Simulation summary

FeRh4Si2 (No. 166) / PET-OMat-S (machine-learned potential) (remark: without LO-TO splitting) / highest optical phonon frequency at Γ 310 cm-1
Pb2Sn2S3Se (No. 99) / PET-OMat-S (machine-learned potential) (remark: without LO-TO splitting) / highest optical phonon frequency at Γ 214 cm-1
Mg2NiCu (Fm-3m) / EAM (force field) (remark: without LO-TO splitting) / highest optical phonon frequency at Γ 286 cm-1
Ga2AlPAs2 (No. 44) / GGA-PBEsol (remark: without LO-TO splitting) / highest optical phonon frequency at Γ 417 cm-1